formula  system  theory  remark  shortest bond length Hf-O [Å]  longest bond length Hf-O [Å]  bond length Hf-Cl (to the adsorbate) [Å]
amorphous HfO₂ surface with OH at an areal density of 6.7 nm⁻²  surface Hf atom (bonded to 6 O, and to Cl of the adsorbate; 3.1 Å below the adsorbate-free surface's top heavy atom) beside intact adsorbed HfCl4, adsorption density 0.84 nm⁻²  r2SCAN+rVV10  one small patch, and a learned potential made the glass  2.04  2.22  2.75